Computed values

When Si2SbTe2Se (space group Pm) is calculated with r²SCAN+rVV10, the first-shell ⟨d⟩ at the Si site is 2.681 angstrom.
We ran r²SCAN on monoclinic yttrium cobalt silicide (Y3Co2Si3) (space group C2/m, No. 12) and found that its first-shell ⟨d⟩ at the Si site is 2.907 angstrom.
When monoclinic Si4Ge7C5 (space group Pm, No. 6) is calculated with r²SCAN, the first-shell ⟨d⟩ at the Si site is 2.645 angstrom.
When monoclinic Si5Ge6C (space group Pm, No. 6) is calculated with r²SCAN, the first-shell ⟨d⟩ at the Si site is 2.333 angstrom.